NH4InI3 (Pmm2) by r2SCAN+rVV10 => N 2p PDOS per atom integrated over occupied states 4.2, centroid of the occupied N 2p PDOS (EF = 0) -10.86 eV, H 1s PDOS per atom integrated over occupied states 0.4, centroid of the occupied H 1s PDOS (EF = 0) -10.86 eV, In 5s PDOS per atom integrated over occupied states 1.4, centroid of the occupied In 5s PDOS (EF = 0) -4.92 eV